[DFT-r2SCAN] W substituting for Mo at the coincidence interface of tetragonal MoSi2(110) with Ti-terminated TiN(111), one solute atom per 0.71 nm², matched at 4:9 surface cells, rotated by 0.1°, TiN strained by 0.9% and 0.6% (remark: not checked against measurements; an idealized interface, with no sites tried inside the TiN; the conductor would break within itself first): free-surface segregation energy from a substitutional site in bulk MoSi2 (negative if bound) (solute on the MoSi2 fracture surface) = 0.00 eV
[DFT-r2SCAN] B substituting for Si at the coincidence interface of tetragonal MoSi2(110) with O-terminated α-quartz SiO2(0001), one solute atom per 1.59 nm², matched at 9:7 surface cells, rotated by 19°, SiO2 strained by 4.4% and 4% (remark: not checked against measurements; an idealized interface, with no sites tried inside the SiO2; the partner has distorted; the fracture surfaces are metastable; a lower, rearranged form isn't counted; the conductor would break within itself first; the bare oxygen-rich face may have a lower form): free-surface segregation energy from a substitutional site in bulk MoSi2 (negative if bound) (solute on the MoSi2 fracture surface) = -1.08 eV
[DFT-r2SCAN] substitutional Mn on a Si site at the tetragonal MoSi2(110)/β-Si3N4(0001) coincidence interface, A = 0.53 nm² per solute, coincidence lattice of 3:1 surface meshes, azimuthal rotation 29.9°, Si3N4 strained by 3.1% and 2.8% (remark: not checked against measurements; an idealized interface, with no sites tried inside the Si3N4; the fracture surfaces are metastable; includes a transfer of charge that parted faces wouldn't have): free-surface segregation energy from a substitutional site in bulk MoSi2 (negative if bound) (solute on the Si3N4 fracture surface) = -1.20 eV
[DFT-r2SCAN] P on the Si site at the coincidence interface between tetragonal MoSi2(110) and Ta-terminated TaN(0001) in the WC structure, A = 0.71 nm² per solute, coincidence lattice of 4:9 surface meshes, azimuthal rotation 0.1°, TaN strained by 2.8% and 2.5% (remark: not checked against measurements; an idealized interface, with no sites tried inside the TaN; the host has moments that may be an artifact; the conductor would break within itself first): free-surface segregation energy from a substitutional site in bulk MoSi2 (negative if bound) (solute on the MoSi2 fracture surface) = -0.37 eV
[r²SCAN+rVV10] Al substituting for Mo at the coincidence interface of tetragonal MoSi2(110) with bilayer graphene, one solute atom per 0.71 nm², matched at 4:13 surface cells, rotated by 13.9°, graphene strained by 2.1% and 1.8% (remark: not checked against measurements; an idealized interface, with no sites tried inside the graphene): free-surface segregation energy from a substitutional site in bulk MoSi2 (negative if bound) (solute on the MoSi2 fracture surface) = -3.23 eV
[DFT-r2SCAN] P substituting for Mo at the coincidence interface of tetragonal MoSi2(110) with Ru(0001), one solute per 1.24 nm² of interface, lattice-matched at 7:19 surface cells with a 4.2° twist, mismatch strain of 1.6% and 1.3% taken up by Ru (remark: not checked against measurements; an idealized interface, with no sites tried inside the Ru; the conductor would break within itself first): free-surface segregation energy from a substitutional site in bulk MoSi2 (negative if bound) (solute on the MoSi2 fracture surface) = -4.80 eV